Computed values

We ran DFT (PBEsol) on MnPd5Ga (P4/mmm) and found that its net spin magnetic moment per cell is 15.93 μ_B and its largest atomic spin magnetic moment is 3.847 μ_B.